r2SCAN meta-GGA predicts that Co₄GaSi₃Sr₂ in P4mm has a computed band gap of 0.00 eV. r2SCANh gives Ag₁₆Al₈BiGa₇S₃₂ in I4̄ a computed band gap of 2.26 eV. HSE06 hybrid DFT predicts that Ca3MoO6 in R3 has a computed band gap of 4.12 eV. r2SCAN+rVV10 gives As₃Ga₄N in P4̄3m a computed band gap of 0.00 eV. DD-r2SCANH with spin-orbit coupling gives N₄SiSnZn₂ in Pmn2₁ a computed band gap of 2.96 eV. HSE06 hybrid DFT gives CuGaSTe in Cc a computed band gap of 1.65 eV. B3LYP predicts that As₁₆BiMg₇Zn₁₆ in C2/m has a computed band gap of 0.00 eV. HSE06+D3 predicts that InS₃Si in P3̄1m has a computed band gap of 2.15 eV. HSE06 hybrid DFT predicts that Sc6CN2 in C2/m has a computed band gap of 0.00 eV. Experimentally, AlCu (body-centered orthorhombic) has a band gap of 0 eV (metallic, no gap). r2SCAN meta-GGA predicts that AlCu in P4/nmm has a computed band gap of 0.00 eV. r2SCAN+rVV10 predicts that CuGaMg₂Te₄ in I4̄2m has a computed band gap of 1.27 eV. r2SCANh gives AsNb₇O₂₈Sn₈ in Cm a computed band gap of 2.58 eV.